{"compound": "yttrium copper sulfide Y2CuS4", "space_group": "P21/c, No. 14", "method": "r2SCAN", "bulk modulus B [GPa]": 66}
{"compound": "silver tin fluoride AgSnF5", "space_group": "C2/c, No. 15", "method": "r2SCAN", "m*_DOS (electrons) [m_e]": 0.53, "conduction band effective density of states Nc at 300 K [cm⁻³]": 9.7e+18, "energy separation between the two lowest conduction bands [eV]": 2.71, "effective mass of a hole (m*h) [m_e]": 14, "valence band DOS mass [m_e]": 16, "effective density of states in the valence band at 300 K [cm⁻³]": 1.5e+21}
{"compound": "calcium manganese oxide CaMn2O4", "space_group": "P-1, No. 2", "method": "r2SCAN+U shifted to the HSE06 gap", "589 nm refractive index along an indicatrix axis inclined at 48° to a": 1.84, "n at 589 nm along the indicatrix axis 27° from the crystallographic c axis": 2.07, "RI at 589 nm (vibration direction 35° from b)": 2.22}
{"compound": "strontium nickel antimonide SrNi2Sb2", "space_group": "P4/nmm, No. 129", "method": "r2SCAN", "V/N [Å³ per atom]": 21}